Calculated properties

At the PBEsol level, Ag<sub>2</sub>Ni [#139] shows a mean Fermi speed of 4.640 10⁵ m/s, an orientationally averaged unscreened plasma frequency of 5.660 eV, an ω<sub>p</sub> (basal plane) of 5.794 eV, an unscreened plasma frequency along c of 5.382 eV, a direction-averaged resistivity scaling figure of merit (ρ<sub>0λ</sub>) of 8.554 10⁻¹⁶ Ω m² and a product of resistivity and electron mean free path in the ab plane of 7.683 10⁻¹⁶ Ω m².

At the PBE+U level, Fe<sub>4</sub>Li<sub>3</sub>O<sub>8</sub>Sb [#12] shows a lattice parameter a of 10.35 Å, a cell parameter along the b axis of 6.282 Å, a unit-cell edge length c of 6.299 Å and a conventional unit-cell parameter β of 125.8 deg.

According to PET-OMAD-S (machine-learned potential), TiTaSiGe [Pmmm] has a lowest zone-center optical phonon frequency (negative if imaginary) of -56.02 cm^-1.

According to HSE06, STeZn<sub>2</sub> [#160] (+2.25% strain along [0001], no Poisson relaxation) has a calculated E<sub>g</sub>^dir of 1.120 eV.

According to r2SCAN, B<sub>4</sub>ThV [#65] has an average volume per atom of 11.0 Å³ per atom.

According to PBEsol, O<sub>8</sub>TaTiZr<sub>2</sub> [#12] has a D<sub>calc</sub> of 6.234 g/cm³, a mean NN distance of 2.010 Å, a lattice parameter a of 9.561 Å, a cell parameter along the b axis of 6.290 Å, a unit-cell edge length c of 4.777 Å and a conventional unit-cell parameter β of 90.74 deg.

According to PBE, Ag<sub>5</sub>CuSn<sub>2</sub> [#6] (+1% equibiaxial strain in (001)) has an average volume per atom of 18.7 Å³ per atom.

At the r2SCAN level, HfO<sub>2</sub> [#137] (remark: doubtful: two programs disagree under PBEsol) shows a static dielectric constant ε<sub>0</sub> of 120.5. As measured, HfO2 (phase not stated) has a static permittivity of 25 (gate dielectric).

According to PBEsol, α-BW (-3% equibiaxial strain in (001)) has a D(E) averaged from about 0.2 eV below to about 0.2 eV above E<sub>F</sub> of 0.287 states/eV per atom.

At the LDA level, LiMn<sub>2</sub>S<sub>4</sub> [#227] (remark: doubtful: it includes the strain energy of another functional's geometry) shows a formation energy from the elements of -0.79 eV per atom.

According to PBE, MoP<sub>4</sub>TaW<sub>2</sub> [#25] (+1% axial strain in the [100] direction) has a largest W–ligand distance in the first coordination shell of 2.502 Å and a mean transverse strain ε<sub>trans</sub> of -0.245 %.

At the r2SCAN level, a two-dimensional (2D) nanosheet of MoS<sub>6</sub>W<sub>2</sub> shows a calculated bandgap energy of 1.99 eV.

At the PBEsol level, YAlN2 [P3m1] shows an electron effective mass m* of 0.25 m0.

At the PBE+D3(BJ) level, TaTe<sub>2</sub> [#166] (+3% axial strain in the [11-20] direction) shows a lowest zone-center optical phonon frequency (negative if imaginary) of 110.0 cm^-1.

At the r2SCAN level, IInPSc [#99] (P = 4.5 GPa) shows a D(E) averaged from about 0.2 eV below to about 0.2 eV above E<sub>F</sub> of 0.285 states/eV per atom and a mean Fermi speed of 4.498 10⁵ m/s.

At the PBE0 level, Ba<sub>2</sub>O<sub>6</sub>SnTi [#225] shows a calculated E<sub>g</sub>^dir of 5.026 eV.